Relaxed structures from a DFT study of ZnF adsorbed on Pt(111)

They can include metastable forms and reference structures, such as a clean host or a free molecule. Learned potentials proposed many of the starting structures, and made any amorphous part.

A slab (FPt76Zn), relaxed in rev-vdW-DF2 with the first 38 atoms held:
78
Lattice="12.1874 0 0 -6.0937 10.5546 0 0 0 25" pbc="T T F"
Pt 0 0 6
Pt 4.811 0.555 6
Pt 9.622 1.111 6
Pt 2.245 1.667 6
Pt 7.056 2.222 6
Pt -0.321 2.777 6
Pt 4.49 3.333 6
Pt 9.301 3.889 6
Pt 1.924 4.444 6
Pt 6.735 5 6
Pt -0.641 5.555 6
Pt 4.169 6.111 6
Pt -3.207 6.666 6
Pt 1.604 7.222 6
Pt 6.414 7.777 6
Pt -0.962 8.333 6
Pt 3.849 8.888 6
Pt -3.528 9.444 6
Pt 1.283 9.999 6
Pt 3.207 0.37 8.283
Pt 8.018 0.926 8.283
Pt 0.641 1.481 8.283
Pt 5.452 2.037 8.283
Pt 10.263 2.592 8.283
Pt 2.886 3.148 8.283
Pt 7.697 3.703 8.283
Pt 0.321 4.259 8.283
Pt 5.132 4.814 8.283
Pt -2.245 5.37 8.283
Pt 2.566 5.925 8.283
Pt 7.377 6.481 8.283
Pt 0 7.036 8.283
Pt 4.811 7.592 8.283
Pt -2.566 8.147 8.283
Pt 2.245 8.703 8.283
Pt -5.132 9.258 8.283
Pt -0.321 9.814 8.283
Pt 4.49 10.369 8.283
Pt 1.61 0.187 10.541
Pt 6.419 0.742 10.542
Pt 11.228 1.295 10.54
Pt 3.857 1.86 10.548
Pt 8.66 2.406 10.542
Pt 1.288 2.964 10.543
Pt -1.283 4.073 10.541
Pt 8.333 5.183 10.547
Pt 0.967 5.737 10.542
Pt -1.603 6.849 10.54
Pt 3.216 7.397 10.548
Pt -4.169 7.961 10.542
Pt 0.647 8.515 10.54
Pt 5.457 9.069 10.543
Pt -1.921 9.63 10.54
Pt 2.892 10.179 10.541
Pt 6.096 3.521 10.555
Pt 3.536 4.629 10.556
Pt 5.774 6.291 10.556
Pt 0.007 0.012 12.833
Pt 4.821 0.558 12.834
Pt 9.632 1.122 12.833
Pt 2.252 1.673 12.835
Pt 7.072 2.222 12.839
Pt -0.312 2.785 12.833
Pt 9.316 3.897 12.835
Pt 1.923 4.453 12.84
Pt -0.632 5.566 12.833
Pt -3.193 6.678 12.836
Pt 1.606 7.235 12.836
Pt 6.426 7.797 12.84
Pt -0.953 8.341 12.834
Pt 3.855 8.903 12.836
Pt -3.518 9.452 12.834
Pt 1.291 10.008 12.835
Pt 4.488 3.313 12.869
Pt 6.775 5.013 12.869
Pt 4.16 6.147 12.872
Zn 5.139 4.823 14.866
F 5.151 4.809 16.63

A slab (FPt76Zn), relaxed in rev-vdW-DF2 with the first 38 atoms held:
78
Lattice="12.1874 0 0 -6.0937 10.5546 0 0 0 25" pbc="T T F"
Pt 0 0 6
Pt 4.811 0.555 6
Pt 9.622 1.111 6
Pt 2.245 1.667 6
Pt 7.056 2.222 6
Pt -0.321 2.777 6
Pt 4.49 3.333 6
Pt 9.301 3.889 6
Pt 1.924 4.444 6
Pt 6.735 5 6
Pt -0.641 5.555 6
Pt 4.169 6.111 6
Pt -3.207 6.666 6
Pt 1.604 7.222 6
Pt 6.414 7.777 6
Pt -0.962 8.333 6
Pt 3.849 8.888 6
Pt -3.528 9.444 6
Pt 1.283 9.999 6
Pt 3.207 0.37 8.283
Pt 8.018 0.926 8.283
Pt 0.641 1.481 8.283
Pt 5.452 2.037 8.283
Pt 10.263 2.592 8.283
Pt 2.886 3.148 8.283
Pt 7.697 3.703 8.283
Pt 0.321 4.259 8.283
Pt 5.132 4.814 8.283
Pt -2.245 5.37 8.283
Pt 2.566 5.925 8.283
Pt 7.377 6.481 8.283
Pt 0 7.036 8.283
Pt 4.811 7.592 8.283
Pt -2.566 8.147 8.283
Pt 2.245 8.703 8.283
Pt -5.132 9.258 8.283
Pt -0.321 9.814 8.283
Pt 4.49 10.369 8.283
Pt 6.41 0.741 10.541
Pt 3.838 1.851 10.548
Pt 8.661 2.405 10.542
Pt 6.09 3.517 10.54
Pt -1.277 4.065 10.548
Pt 3.525 4.629 10.542
Pt 8.341 5.183 10.54
Pt 0.963 5.737 10.543
Pt 5.774 6.299 10.54
Pt -1.602 6.847 10.541
Pt 3.21 7.41 10.541
Pt -4.168 7.965 10.542
Pt 0.641 8.518 10.54
Pt 5.457 9.083 10.548
Pt -1.927 9.629 10.543
Pt 2.888 10.187 10.543
Pt 1.601 0.189 10.556
Pt 11.23 1.296 10.556
Pt 1.281 2.959 10.556
Pt 4.816 0.555 12.836
Pt 9.611 1.109 12.84
Pt 7.056 2.223 12.834
Pt 4.496 3.336 12.835
Pt 9.295 3.892 12.835
Pt 1.928 4.454 12.841
Pt 6.735 5 12.833
Pt -0.644 5.56 12.836
Pt 4.17 6.11 12.834
Pt -3.208 6.665 12.834
Pt 1.602 7.223 12.833
Pt 6.415 7.771 12.835
Pt -0.96 8.333 12.833
Pt 3.846 8.884 12.836
Pt -3.521 9.435 12.841
Pt 1.282 9.997 12.833
Pt 2.276 1.67 12.871
Pt -0.339 2.803 12.871
Pt 6.082 10.526 12.871
Zn 0.642 1.482 14.868
F 0.64 1.48 16.633

A slab (FPt76Zn), relaxed in rev-vdW-DF2 with the first 38 atoms held:
78
Lattice="12.1874 0 0 -6.0937 10.5546 0 0 0 25" pbc="T T F"
Pt 0 0 6
Pt 4.811 0.555 6
Pt 9.622 1.111 6
Pt 2.245 1.667 6
Pt 7.056 2.222 6
Pt -0.321 2.777 6
Pt 4.49 3.333 6
Pt 9.301 3.889 6
Pt 1.924 4.444 6
Pt 6.735 5 6
Pt -0.641 5.555 6
Pt 4.169 6.111 6
Pt -3.207 6.666 6
Pt 1.604 7.222 6
Pt 6.414 7.777 6
Pt -0.962 8.333 6
Pt 3.849 8.888 6
Pt -3.528 9.444 6
Pt 1.283 9.999 6
Pt 3.207 0.37 8.283
Pt 8.018 0.926 8.283
Pt 0.641 1.481 8.283
Pt 5.452 2.037 8.283
Pt 10.263 2.592 8.283
Pt 2.886 3.148 8.283
Pt 7.697 3.703 8.283
Pt 0.321 4.259 8.283
Pt 5.132 4.814 8.283
Pt -2.245 5.37 8.283
Pt 2.566 5.925 8.283
Pt 7.377 6.481 8.283
Pt 0 7.036 8.283
Pt 4.811 7.592 8.283
Pt -2.566 8.147 8.283
Pt 2.245 8.703 8.283
Pt -5.132 9.258 8.283
Pt -0.321 9.814 8.283
Pt 4.49 10.369 8.283
Pt 1.608 0.182 10.541
Pt 6.421 0.745 10.543
Pt 11.229 1.294 10.542
Pt 3.854 1.853 10.541
Pt 8.666 2.413 10.548
Pt 1.283 2.962 10.54
Pt 6.102 3.524 10.549
Pt -1.286 4.074 10.548
Pt 3.531 4.628 10.542
Pt 0.96 5.739 10.543
Pt 5.782 6.289 10.549
Pt -1.606 6.848 10.548
Pt 3.212 7.404 10.54
Pt -4.163 7.955 10.548
Pt 0.643 8.517 10.541
Pt 5.458 9.067 10.542
Pt -1.921 9.628 10.542
Pt 2.891 10.184 10.541
Pt 8.343 5.184 10.565
Pt 0.009 0.012 12.834
Pt 4.819 0.566 12.835
Pt 9.632 1.115 12.836
Pt 2.255 1.677 12.833
Pt 7.062 2.221 12.836
Pt -0.306 2.786 12.835
Pt 4.497 3.34 12.836
Pt 1.935 4.452 12.834
Pt -0.621 5.566 12.838
Pt 4.174 6.123 12.836
Pt 1.615 7.234 12.835
Pt 6.416 7.796 12.837
Pt -0.949 8.345 12.836
Pt 3.855 8.897 12.836
Pt -3.521 9.46 12.836
Pt 1.293 10.005 12.834
Pt 9.327 3.874 12.874
Pt 6.718 5.006 12.875
Pt -3.187 6.704 12.873
Zn 8.352 5.195 14.874
F 8.35 5.199 16.64

A slab (FPt76Zn), relaxed in rev-vdW-DF2 with the first 38 atoms held:
78
Lattice="12.1874 0 0 -6.0937 10.5546 0 0 0 25" pbc="T T F"
Pt 0 0 6
Pt 4.811 0.555 6
Pt 9.622 1.111 6
Pt 2.245 1.667 6
Pt 7.056 2.222 6
Pt -0.321 2.777 6
Pt 4.49 3.333 6
Pt 9.301 3.889 6
Pt 1.924 4.444 6
Pt 6.735 5 6
Pt -0.641 5.555 6
Pt 4.169 6.111 6
Pt -3.207 6.666 6
Pt 1.604 7.222 6
Pt 6.414 7.777 6
Pt -0.962 8.333 6
Pt 3.849 8.888 6
Pt -3.528 9.444 6
Pt 1.283 9.999 6
Pt 3.207 0.37 8.283
Pt 8.018 0.926 8.283
Pt 0.641 1.481 8.283
Pt 5.452 2.037 8.283
Pt 10.263 2.592 8.283
Pt 2.886 3.148 8.283
Pt 7.697 3.703 8.283
Pt 0.321 4.259 8.283
Pt 5.132 4.814 8.283
Pt -2.245 5.37 8.283
Pt 2.566 5.925 8.283
Pt 7.377 6.481 8.283
Pt 0 7.036 8.283
Pt 4.811 7.592 8.283
Pt -2.566 8.147 8.283
Pt 2.245 8.703 8.283
Pt -5.132 9.258 8.283
Pt -0.321 9.814 8.283
Pt 4.49 10.369 8.283
Pt 6.412 0.738 10.543
Pt 11.233 1.288 10.549
Pt 3.845 1.847 10.548
Pt 8.663 2.403 10.54
Pt 1.289 2.953 10.548
Pt 6.094 3.516 10.541
Pt -1.277 4.066 10.542
Pt 3.531 4.627 10.542
Pt 8.343 5.184 10.541
Pt 0.966 5.735 10.541
Pt 5.778 6.298 10.543
Pt -1.601 6.848 10.542
Pt 3.212 7.407 10.541
Pt -4.164 7.967 10.548
Pt 0.641 8.515 10.54
Pt 5.46 9.077 10.549
Pt -1.928 9.627 10.549
Pt 2.889 10.182 10.542
Pt 1.607 0.183 10.565
Pt 4.829 0.564 12.838
Pt 9.624 1.121 12.835
Pt 7.065 2.232 12.835
Pt -0.321 2.794 12.837
Pt 4.501 3.342 12.836
Pt 9.305 3.895 12.835
Pt 1.929 4.456 12.836
Pt 6.744 5.003 12.834
Pt -0.635 5.564 12.834
Pt 4.175 6.117 12.835
Pt -3.199 6.668 12.836
Pt 1.612 7.229 12.832
Pt 6.42 7.773 12.836
Pt -0.949 8.338 12.835
Pt 3.854 8.892 12.836
Pt 1.293 10.005 12.834
Pt 12.169 0.003 12.874
Pt 2.263 1.701 12.874
Pt -3.504 9.427 12.876
Zn 1.615 0.193 14.877
F 1.611 0.196 16.642

A slab (FPt76Zn), relaxed in rev-vdW-DF2 with the first 38 atoms held:
78
Lattice="12.1874 0 0 -6.0937 10.5546 0 0 0 25" pbc="T T F"
Pt 0 0 6
Pt 4.811 0.555 6
Pt 9.622 1.111 6
Pt 2.245 1.667 6
Pt 7.056 2.222 6
Pt -0.321 2.777 6
Pt 4.49 3.333 6
Pt 9.301 3.889 6
Pt 1.924 4.444 6
Pt 6.735 5 6
Pt -0.641 5.555 6
Pt 4.169 6.111 6
Pt -3.207 6.666 6
Pt 1.604 7.222 6
Pt 6.414 7.777 6
Pt -0.962 8.333 6
Pt 3.849 8.888 6
Pt -3.528 9.444 6
Pt 1.283 9.999 6
Pt 3.207 0.37 8.283
Pt 8.018 0.926 8.283
Pt 0.641 1.481 8.283
Pt 5.452 2.037 8.283
Pt 10.263 2.592 8.283
Pt 2.886 3.148 8.283
Pt 7.697 3.703 8.283
Pt 0.321 4.259 8.283
Pt 5.132 4.814 8.283
Pt -2.245 5.37 8.283
Pt 2.566 5.925 8.283
Pt 7.377 6.481 8.283
Pt 0 7.036 8.283
Pt 4.811 7.592 8.283
Pt -2.566 8.147 8.283
Pt 2.245 8.703 8.283
Pt -5.132 9.258 8.283
Pt -0.321 9.814 8.283
Pt 4.49 10.369 8.283
Pt 1.612 0.191 10.549
Pt 6.411 0.741 10.548
Pt 11.228 1.295 10.542
Pt 8.658 2.407 10.543
Pt 1.292 2.957 10.549
Pt 6.091 3.516 10.548
Pt -1.278 4.071 10.54
Pt 3.534 4.622 10.547
Pt 8.34 5.184 10.54
Pt 0.969 5.734 10.542
Pt 5.777 6.295 10.542
Pt -1.599 6.852 10.541
Pt 3.212 7.404 10.541
Pt -4.163 7.967 10.543
Pt 0.645 8.517 10.541
Pt 5.458 9.075 10.541
Pt -1.918 9.635 10.548
Pt 2.887 10.184 10.54
Pt 3.853 1.851 10.565
Pt 0.007 0.008 12.836
Pt 9.633 1.12 12.834
Pt 7.077 2.234 12.837
Pt -0.316 2.791 12.835
Pt 9.313 3.902 12.835
Pt 1.926 4.464 12.837
Pt 6.749 5.013 12.835
Pt -0.635 5.565 12.835
Pt 4.176 6.128 12.835
Pt -3.196 6.673 12.834
Pt 1.612 7.235 12.834
Pt 6.422 7.788 12.835
Pt -0.952 8.339 12.836
Pt 3.858 8.9 12.832
Pt -3.521 9.444 12.836
Pt 1.298 10.009 12.835
Pt 4.837 0.543 12.875
Pt 2.228 1.674 12.874
Pt 4.511 3.373 12.871
Zn 3.86 1.862 14.875
F 3.87 1.889 16.642
